DFT results

MACE-MPA-0 (machine-learned potential) run on In₄Al₂N₃As₃ in #156 finished: incompressibility = 83 GPa
DFT (PBEsol) run on Fr3RbBrCl3 in Amm2 finished: incompressibility = 14 GPa